| Compound | Symmetry | Method | Remark | Result |
|---|---|---|---|---|
| Zr3Rh4Ge2Si2 | Immm, orthorhombic | r²SCAN | - | Zr-4d N(EF) per eV per Zr atom 0.62; Rh-4d N(EF) per eV per Rh atom 0.52; Ge-4s N(EF) per eV per Ge atom 0.011; Ge-4p N(EF) per eV per Ge atom 0.27; Si-3p N(EF) per eV per Si atom 0.25 |
| Ir3PdSn4 | P2/m, monoclinic | r²SCAN | - | 5d orbital population per Ir atom (occupied states) 8.2; DOS-weighted average of E − EF over occupied Ir 5d states -2.62 eV; 4d orbital population per Pd atom (occupied states) 9.3; DOS-weighted average of E − EF over occupied Pd 4d states -3.53 eV; 5s orbital population per Sn atom (occupied states) 1.4; DOS-weighted average of E − EF over occupied Sn 5s states -7.73 eV |
| YIrCuGe2 | I-4m2 | r²SCAN | - | DOS at EF 0.68 per eV per atom |
| CaLaPt10 | Pmmm, orthorhombic | r²SCAN | - | theoretical band gap Eg 0.00 eV |
| Cr2Ir | Fd-3m, cubic | r²SCAN | - | reflectivity at 450 nm 68 %; reflectivity at 550 nm 67 %; reflectivity at 633 nm 63 %; reflectivity at 650 nm 64 % |
| C3H5NO | P21/c, monoclinic | r²SCAN+rVV10 | - | electron DOS mass mde 7.4 m₀; conduction band effective density of states Nc at 300 K 5e+20 per cm³; energy separation to the next conduction band 0.00 eV; hole eff. mass 16 m₀; hole DOS effective mass 17 m₀; effective density of states in the valence band at 300 K 1.8e+21 per cm³ |
| HgZnS2 | I-42d, tetragonal | r²SCAN | - | shear modulus 23.8 GPa; Young's modulus E 63.8 GPa; Poisson coefficient 0.34; crystal density 6.09 g/cc; bulk modulus −V(∂P/∂V) 68.1 GPa; elastic anisotropy (universal index) 1.0 |
| TmCoGe | Pnma, orthorhombic | r²SCAN | metallic, and in good metals electrons carry most of the heat | K/G 1.44; compressional wave velocity 4.51 km s⁻¹; transverse elastic wave velocity vt 2.71 km s⁻¹; average acoustic velocity 3.00 km s⁻¹; Debye temperature 347 K; minimum lattice thermal conductivity κ_min 0.84 W m⁻¹ K⁻¹ |
| Li3AuS2 | Ibam, orthorhombic | r²SCAN shifted to the HSE06 gap | - | photon energy hν at the 1 per micron onset of direct absorption 3.37 eV; theoretical absorption onset relative to the band gap 0.57 eV; photon energy hν at the 10 per micron onset of direct absorption 3.83 eV; α at 589 nm (direct transitions only) 0.00 per μm; ideal solar cell efficiency for a 0.5 μm thick absorber with direct absorption only 2.3 % |
| BaTeF6 | P21/c, monoclinic | r²SCAN | - | CBM effective mass 3.00 m₀ |
| Ti3AsN | Cmcm | r²SCAN | - | Im ε_inter at ħω = 0.5 eV 63; Im ε_inter at ħω = 0.75 eV 50; Im ε_inter at ħω = 1 eV 39; Im ε_inter at ħω = 1.25 eV 35; Im ε_inter at ħω = 1.5 eV 30; Im ε_inter at ħω = 2 eV 20 |
| Ta6V7 | R-3m, rhombohedral | r²SCAN | - | density of states at the Fermi level with spin-orbit coupling 0.97 per eV per atom; cohesive energy with SOC 6.06 eV per atom |